With r2SCAN meta-GGA, we obtain for a neutral xenon interstitial defect in Sr2YS3 in No. 164 (24-atom simulation cell) a density of states within about 0.4 eV of the Fermi level of 0.242 states/eV per atom.
Calculations on Hf8B5C3 in I4/mmm with DFT-LDA yield a density of states within about 0.4 eV of the Fermi level of 0.402 states/eV per atom.
Calculations on Sn substituting for Si in YAuSi in P63/mmc (1 in 8) with DFT-LDA yield a density of states within about 0.4 eV of the Fermi level of 0.482 states/eV per atom.
With r2SCAN+SOC, we obtain for PtCu6 in I4/mmm a density of states within about 0.4 eV of the Fermi level of 0.364 states/eV per atom.